{"compound": "Sc₂PBi", "space_group": "P6₃/mmc", "method": "HSE06", "atomic volume [Å3/atom]": 22.5}
{"compound": "SrCa3MgIn3", "space_group": "R-3m", "system": "R-3m order with 50% unlike pairs", "method": "HSE06", "density of states within about 0.4 eV of the Fermi energy [states/eV per atom]": 0.421}
{"compound": "hexagonal perovskite BaNiO₃", "method": "HSE06", "remark": "doubtful", "electron band mass [mₑ]": 1.34}
{"compound": "Ta5AgIn4", "space_group": "P4/mmm", "method": "WC", "density of states within about 0.2 eV of the Fermi energy [states/eV per atom]": 0.589}